Calculated properties

Task: estimate the DFT (PBEsol) result for TiVC₂ (#123).
Answer: bulk resistivity × MFP, directional mean 9.377 10⁻¹⁶ Ω m², ρλ figure of merit for basal-plane transport 10.15 10⁻¹⁶ Ω m², ρ × λ parallel to the c axis 8.133 10⁻¹⁶ Ω m², Poisson's ratio νH in the Hill approximation 0.206, polycrystalline longitudinal elastic wave velocity vl 10.32 km/s and vt (polycrystal) 6.278 km/s

Task: estimate the DFT (PBEsol) result for TaMoN₂ (#187).
Answer: bulk resistivity × MFP, directional mean 8.734 10⁻¹⁶ Ω m², ρλ figure of merit for basal-plane transport 9.086 10⁻¹⁶ Ω m², ρ × λ parallel to the c axis 8.107 10⁻¹⁶ Ω m², Poisson's ratio νH in the Hill approximation 0.271, polycrystalline longitudinal elastic wave velocity vl 7.147 km/s and vt (polycrystal) 4.008 km/s

Q: What does DFT (PBEsol) give for WGeC₂ (#160)?
A: The bulk resistivity × MFP, directional mean is 15.42 10⁻¹⁶ Ω m², the ρλ figure of merit for basal-plane transport is 13.77 10⁻¹⁶ Ω m², the ρ × λ parallel to the c axis is 20.27 10⁻¹⁶ Ω m², the Poisson's ratio νH in the Hill approximation is 0.305, the polycrystalline longitudinal elastic wave velocity vl is 5.884 km/s and the vt (polycrystal) is 3.119 km/s.

Q: What does r2SCAN meta-GGA give for ZrHfCN (P4/mmm)?
A: The bulk resistivity × MFP, directional mean is 11.50 10⁻¹⁶ Ω m², the ρλ figure of merit for basal-plane transport is 11.88 10⁻¹⁶ Ω m², the ρ × λ parallel to the c axis is 10.82 10⁻¹⁶ Ω m², the Poisson's ratio νH in the Hill approximation is 0.196, the polycrystalline longitudinal elastic wave velocity vl is 7.210 km/s and the vt (polycrystal) is 4.435 km/s.

Task: estimate the DFT (PBEsol) result for Ta2WCu (P4/mmm).
Answer: bulk resistivity × MFP, directional mean 8.652 10⁻¹⁶ Ω m², ρλ figure of merit for basal-plane transport 9.247 10⁻¹⁶ Ω m², ρ × λ parallel to the c axis 7.666 10⁻¹⁶ Ω m², Poisson's ratio νH in the Hill approximation 0.356, polycrystalline longitudinal elastic wave velocity vl 4.451 km/s and vt (polycrystal) 2.104 km/s

Q: What does r2SCAN meta-GGA give for Hf₂CP (#164)?
A: The bulk resistivity × MFP, directional mean is 15.39 10⁻¹⁶ Ω m², the ρλ figure of merit for basal-plane transport is 14.12 10⁻¹⁶ Ω m², the ρ × λ parallel to the c axis is 18.77 10⁻¹⁶ Ω m², the Poisson's ratio νH in the Hill approximation is 0.296, the polycrystalline longitudinal elastic wave velocity vl is 5.214 km/s and the vt (polycrystal) is 2.808 km/s.

Task: estimate the r2SCAN meta-GGA result for Pt₂CuAl (#156).
Answer: bulk resistivity × MFP, directional mean 12.68 10⁻¹⁶ Ω m², ρλ figure of merit for basal-plane transport 9.634 10⁻¹⁶ Ω m², ρ × λ parallel to the c axis 34.42 10⁻¹⁶ Ω m², Poisson's ratio νH in the Hill approximation 0.335, polycrystalline longitudinal elastic wave velocity vl 4.572 km/s and vt (polycrystal) 2.275 km/s

Q: What does r2SCAN meta-GGA give for Nb₂RuCu (#139)?
A: The bulk resistivity × MFP, directional mean is 8.269 10⁻¹⁶ Ω m², the ρλ figure of merit for basal-plane transport is 8.077 10⁻¹⁶ Ω m², the ρ × λ parallel to the c axis is 8.681 10⁻¹⁶ Ω m² and the Poisson's ratio νH in the Hill approximation is 0.399.